Compound	Space group	System	Method	Quadrupole coupling eQVzz/h of ²⁷Al [MHz]	Net spin on the atom (in its Voronoi cell) [electrons]
AlN	-	(Si_{Al}–B_{Al}) defect complex, charge 0, spin 1/2, about C1 symmetry, nucleus: Al with 4 N at 1.89 to 1.94 Å, 3.09 Å from the atom with the most spin	DD-PBE0 on HSE06 geometries	-2.56	0.017
alpha-Al2O3	R-3c	(Ge_{Al}–C_{O}) defect complex, charge 0, spin 1/2, about C1 symmetry, nucleus: Al with 5 O at 1.85 to 2.03 Å and 1 C at 2.00 Å, 2.0 Å from the atom with the most spin	DD-PBE0 on HSE06 geometries	-10.8	0.022